Formula; System; Functional; Remark; Result
rearranged a-Si3N4 slab with NH2 and NH species; one impact of a neutral 35 eV Ar atom, incident along the normal, aimed at a point 0.1 Å from the highest Si atom, on a line that passes 0.60 Å from H 0.7 Å above the top and 0.66 Å from N at the top, slab at 0 K; r2SCAN molecular dynamics; "not checked against measurements; a longer run might end differently; one trajectory, not a mean; a learned potential made the glass"; "broken-bond count in the slab among the atoms that remain, after relaxation 3; number of bonds formed in the slab between the remaining atoms after relaxation 6"
initially clean buckled-dimer Si(100)-p(2×2) with 10.2 Cl atoms added per nm²; one impact of a neutral 25 eV Xe atom, impinging along the normal, aimed 0.1 Å from the highest Si, with the line 1.85 Å from an Cl atom 1.0 Å over the top and 0.10 Å from an Si atom in the top level, surface at 0 K; r2SCAN molecular dynamics; "not checked against measurements; one trajectory, not a mean"; "broken-bond count in the slab among the atoms that remain, after relaxation 3; number of bonds formed in the slab between the remaining atoms after relaxation 4"
bare monoclinic HfO2(-111); one impact of a neutral 25 eV N atom, incident along the normal, aimed at a point 0.1 Å from the highest Hf atom, on a line that passes 1.69 Å from O at the top and 0.10 Å from Hf 0.9 Å below the top, slab at 0 K; r2SCAN molecular dynamics; "not checked against measurements; one trajectory, not a mean"; number of substrate bonds left broken 0.00